First-principles data

* LaBiAl2O6 (I-42m): WC (remark: doubtful: it includes the strain energy of another functional's geometry) heat of formation -2.76 eV per atom
* trigonal O8V3Zn2 (P31c): PBE+U heat of formation -2.25 eV per atom
* tetragonal Ge2Si (I4/mmm): PBEsol heat of formation 0.36 eV per atom
* orthorhombic B4Eu2Fe (Ibam): PBE+U heat of formation 0.40 eV per atom
* Mg2Hg3Te5 (Imm2): PW91 (remark: doubtful: it includes the strain energy of another functional's geometry) heat of formation -0.44 eV per atom
* tetragonal Pb2ZrTiO6 (PZT 50/50) (P4mm): PBEsol heat of formation -2.49 eV per atom
* tetragonal Ba2NbO6Sn (P4/mmm): BLYP heat of formation -2.74 eV per atom
* tetragonal CrO6W (P4/mmm): PBEsol heat of formation -1.70 eV per atom
* Co2NCl (P-4m2): PBE heat of formation 0.11 eV per atom
* tetragonal Au2Bi4LuY (P4mm): PBEsol heat of formation -0.52 eV per atom
* Pb2NbSnSe6 (P4/mmm): MS2 (remark: doubtful: it includes the strain energy of another functional's geometry) heat of formation -0.18 eV per atom
* orthorhombic BeCd3S2Se2 (Cmm2): PBEsol heat of formation -0.65 eV per atom
* tetragonal ordered PbSe0.75Te0.25 (P4mm): rev-vdW-DF2 heat of formation -0.51 eV per atom
* monoclinic GePbSi10 (Cm): r2SCAN heat of formation 0.13 eV per atom
* monoclinic HfMo2N3 (C2/m): PBEsol heat of formation -0.89 eV per atom
* monoclinic As3Cr2Hg4I3 (Pm): PET-OMat-S (machine-learned potential) heat of formation -0.01 eV per atom
* Ti2W2CN (I-4m2): PBE (remark: doubtful: it includes the strain energy of another functional's geometry) heat of formation -0.53 eV per atom
* trigonal ordered Sn0.5Ge0.5Se2 (P-3m1): r²SCAN+rVV10 (remark: doubtful: it includes the strain energy of another functional's geometry) heat of formation -0.29 eV per atom
* Rb5Cl4I (P4/mmm): LDA (remark: doubtful: it includes the strain energy of another functional's geometry) heat of formation -1.90 eV per atom
* rhombohedral Co2NiRuSi4 (R-3m): BLYP (remark: doubtful: it includes the strain energy of another functional's geometry) heat of formation -0.06 eV per atom
* orthorhombic CoRu3Si8 (Cmmm): PBEsol (remark: doubtful: it includes the strain energy of another functional's geometry) heat of formation -0.37 eV per atom
* rhombohedral FeRe3Si4 (R3): revPBE (remark: doubtful: it includes the strain energy of another functional's geometry) heat of formation -0.29 eV per atom
* hexagonal AlBNP (P-6m2): PET-OMAD-S+D3(BJ) (machine-learned potential) heat of formation -0.44 eV per atom
* Ag2Nb8O21 (C2/m): SevenNet-l3i5 (machine-learned potential) heat of formation -2.25 eV per atom